First-principles data

- monoclinic (H3O)ClO4 (space group P21/c): r2SCAN+rVV10 mean atoms-in-molecules (AIM) charge on H 0.68 e, mean atoms-in-molecules (AIM) charge on Cl 3.32 e, mean atoms-in-molecules (AIM) charge on O -1.07 e
- orthorhombic RhPd2PtSn2 (space group Pmc21): r2SCAN bandwidth of hyperbolic dispersion 0.00 eV, mean interband ε″ (800–2500 nm) 47
- monoclinic La4AgSe2S (space group P2/m): r2SCAN+rVV10 optical absorption per unit volume of a small spherical particle in water between 400 and 700 nm 27 μm²/μm³, optical absorption per unit volume of a small spherical particle in water between 700 and 1350 nm 9.4 μm²/μm³
- rhombohedral HfCu4Be (space group R3m): r2SCAN worst-axis ρ0λ 82.1 ×10⁻¹⁶ Ω m²
- monoclinic Ca6P2NBr3 (space group C2/m): r2SCAN+rVV10 V/N 24.5 Å3/atom
- rhombohedral Y8BSe4S3 (space group R-3m): r2SCAN unscreened Drude plasma frequency ħω_p 2.84 eV, smallest eigenvalue of the unscreened plasma frequency tensor 2.40 eV, lowest plasmon frequency 17.14 eV, localized surface plasmon resonance quality factor −ε1/ε2 at 633 nm 0.40, solar-weighted absorptance of an optically thick sample 52 %, fraction of daylight transmitted by a 10-nm-thick film 63 %
- tetragonal Mg8CuZn4 (space group I4/m): r2SCAN partial DOS of Cu 3d states at EF per eV and Cu atom 0.078, partial DOS of Zn 3d states at EF per eV and Zn atom 0.005
- hexagonal Ag5Mg3F12 (space group P-62m): r2SCAN 4d-projected electron count per Ag site in the occupied bands 9.8, Ag 4d-band center vs. EF (occupied states) -1.05 eV, 2p-projected electron count per F site in the occupied bands 5.8, F 2p-band center vs. EF (occupied states) -3.65 eV
- La7Ru2Au2 (space group Imm2), 99Ru Mössbauer spectrum: r2SCAN chemical isomer shift of Ru relative to ruthenium metal 0.10 mm/s, Ru quadrupole coupling constant -0.90 mm/s, principal EFG component Vzz at the Ru site -11.6 ×10²¹ V/m², ηQ(Ru) 0.64
- EuBiW2O9 (space group Pnma): r2SCAN shifted to the HSE06 gap n(0) 2.06, clamped-ion dielectric permittivity ε(∞) 4.23, 589 nm refractive index 2.11, optical anisotropy Δn in the long-wavelength limit 0.078, birefringence Δn at 589 nm 0.086, Abbe number 24
- monoclinic K3TlU2Se6 (space group C2/m): HSE06 computed bandgap energy 1.55 eV
- tetragonal SrMnNiP2 (space group I-4m2): r2SCAN average spin moment per Mn atom including induced moments 2.99 μB
- monoclinic Rb2SrCd2O4 (space group C2/m): r2SCAN with spin–orbit coupling r2SCAN-calculated gap including spin-orbit effects 1.76 eV
- CsIn3Cl8 (space group P-3m1): r2SCAN+rVV10 V/N 41.2 Å3/atom
- triclinic C22H16Cd3N30S6 (space group P-1): r2SCAN+rVV10 V/N 12.6 Å3/atom
- monoclinic C5H10N2O5 (space group C2/c): HSE06 computed bandgap energy 6.57 eV